Simulation summary

| Formula | Space group | Case | Theory | Remark | Result | measured |
|---|---|---|---|---|---|---|
| Ti3MnPd4 | P4/mmm | - | LDA | - | density of states within about 0.2 eV of the Fermi energy 0.657 states/eV per atom | - |
| orthorhombic KCNSe | Pbcm, orthorhombic | (010) surface, 13.4 Å film | PET-OMAD-S (machine-learned potential) | - | surface energy per unit area 0.17 J/m2 | - |
| SrCaNb2O6 | I-42m | Bi substituting for Ca, 1 in 4 | HSE06 | - | substitutional energy 5.91 eV | - |
| monoclinic ordered Cd0.2Hg0.8S | Cm, monoclinic | - | Stillinger-Weber (force field) | - | compression modulus 67 GPa | - |
| tetragonal GaPtZr4 | I422, tetragonal | - | PBEsol | - | formation energy from the elements -0.63 eV per atom | - |
| trigonal NiPt4La | P-31m, trigonal | neutral La vacancy (V_La) (next to 6 Ni and 12 Pt), 36-atom cell | HSE06 | - | density of states within about 0.4 eV of the Fermi energy 0.526 states/eV per atom | - |
| TlCuBiCl6 | C2 | (100) surface, 3.5 Å film | r2SCAN | - | magnetic moment 0.11 μ_B/atom | - |
| tetragonal Tl2TeCl4I2 | I4/m, tetragonal | - | PBEsol | - | formation energy from the elements -0.75 eV per atom | - |
| Zr2CoGa | P21/m | (110) surface, 9.1 Å film | PBEsol | - | workfunction 4.56 eV | - |
| Si8SeS3 | Cm | - | BEEF-vdW | - | hole conductivity effective mass (directional harmonic mean) 0.349 m₀; polycrystalline shear modulus in the Voigt-Reuss-Hill approximation 20.16 GPa; Young's modulus (Voigt–Reuss–Hill average) 49.10 GPa; frequency of the highest optical mode at Γ in the computed cell 541.1 cm^-1; enthalpy of mixing ΔH_mix from the Cmcm end members Si2Se and Si2S -0.015 meV atom⁻¹; Poisson's ratio νH in the Hill approximation 0.218 | - |
| hexagonal RuB (ruthenium monoboride) | P63/mmc, hexagonal | - | r²SCAN+SOC | - | density of states within about 0.2 eV of the Fermi energy 0.239 states/eV per atom; Fermi-surface average of vF 7.143 10⁵ m/s | - |
| orthorhombic Ag2O3 (silver(III) oxide) | Fdd2, orthorhombic | (110) surface, 8.1 Å film | LDA | - | workfunction 5.95 eV | - |
| ThNAt | P4/nmm | neutral H interstitial, 24-atom cell | HSE06+D3(BJ) | - | calculated largest gap near EF 1.486 eV; calculated electronic gap between occupied and empty levels 1.471 eV; net μ_spin per cell 1 μB; maximum spin magnetic moment on a single atom 0.557 μB | - |
| monoclinic Zn4YMg8 | C2/m, monoclinic | neutral Y vacancy (V_Y), 52-atom cell, from the pure elements | r²SCAN-L | doubtful: it includes the strain energy of another functional's geometry | energy of formation 2.17 eV | - |
| monoclinic Sc8C2N3 | C2/m, monoclinic | substitutional Si on the C site (Si_C), 1 in 4 | r2SCAN | - | length of lattice vector a 11.52 Å; unit-cell edge length b 6.638 Å; c-axis length 5.679 Å; average nearest-neighbor distance at the 6-coordinate dopant site 2.495 Å; change in average atomic volume 4.596 % | - |
| rock-salt yttrium nitride | Fm-3m, cubic | substitutional Ir on the Y site (Ir_Y), 1 in 16 | r2SCAN | - | length of lattice vector a 4.851 Å; average nearest-neighbor distance at the 6-coordinate dopant site 2.388 Å; change in average atomic volume -2.752 % | - |
| NbSnPb | Cc | - | optB88-vdW | - | density of states within about 0.4 eV of the Fermi energy 0.568 states/eV per atom | - |
| orthorhombic In2GeO | Fdd2, orthorhombic | - | PBEsol | - | average volume per atom 21.6 Å^3/atom | - |
| D022 VAl3 | I4/mmm | Zn substituting for Al (site 2 of 2), 1 in 27 | PBEsol | - | density of states within about 0.4 eV of the Fermi energy 0.329 states/eV per atom | - |
| Cu2YLaSi2 | - | (11-20) thin film, about 8 Å thick (on the ordered crystal's own axes), with Ni for the outermost Cu | HSE06 | - | density of states within about 0.2 eV of the Fermi energy 0.278 states/eV per atom | - |
| rhombohedral ZnAgAu2 | R-3m, rhombohedral | (11-20) surface, 13.1 Å film | r2SCAN | - | workfunction 4.50 eV | - |
| tetragonal AgAu5Sb | P4/mmm, tetragonal | neutral Au vacancy (V_Au) (10-fold site), 28-atom cell | HISS | - | density of states within about 0.4 eV of the Fermi energy 0.295 states/eV per atom | - |
| orthorhombic Ga2In5Sb7 | F222, orthorhombic | - | LDA | - | density of states within about 0.4 eV of the Fermi energy 0.435 states/eV per atom | - |
| tetragonal AgSr4 | I4/m, tetragonal | (001) surface, 8.1 Å film | PBEsol | - | workfunction 2.65 eV | - |
| In2MnZnF6 | Fm-3m | Fe substituting for Mn, 1 in 4 | r²SCAN+rVV10 | - | net μ_spin per cell 19 μB; maximum spin magnetic moment on a single atom 4.410 μB | - |
| hexagonal Pd3Np | P63/mmc, hexagonal | - | LDA | - | calculated band gap 0.00 eV | - |
| Ge | P-3m1 | Mo substituting for Ge, 1 in 36 | PBEsol+SOC | - | calculated electronic gap between occupied and empty levels 0.000 eV | - |
| rhombohedral Ga3InBP5 | R3m, rhombohedral | (11-20) surface, 7.6 Å film | r²SCAN+SOC | doubtful: it includes the strain energy of another functional's geometry | surface energy per unit area 0.60 J/m2 | - |
| orthorhombic Al2Ca3Si2 | Immm, orthorhombic | (010) surface, 8.9 Å film | LDA | doubtful | density of states within about 0.2 eV of the Fermi energy 0.562 states/eV per atom | - |
| monoclinic Al2S3 (aluminum sulfide) | C2/m, monoclinic | (100) surface, 14.9 Å film | HSE12 | - | calculated band gap 3.04 eV | bulk Al2S3 (wurtzite): band gap 4.1 eV (298 K) |
| VHfS2Se2 | - | 2D form | HSE06 | doubtful | workfunction 5.99 eV | - |
| tetragonal ZnCu3 | I4/mmm, tetragonal | - | r²SCAN+D3(BJ)-ATM | - | density of states within about 0.4 eV of the Fermi energy 0.270 states/eV per atom | - |